When the reaction Si2Cl6(g) → Si2Cl5* + Cl* (dissociative adsorption; the two halves go to the two atoms of one dimer) at whichever two nearby dimer atoms give the lowest path (bare Si and bare Si) on clean Si(001)-(2×1) surface (lateral cell area of 2.36 nm²) is calculated with rev-vdW-DF2//r2SCAN+rVV10 (remark: not checked against measurements), the E$_{ads}$ of the unreacted molecule (negative = bound) is -0.62 eV, the product energy referenced to the separated reactants is -2.46 eV and the reaction energy at the most stable site found, from separated reactants to product is -2.62 eV.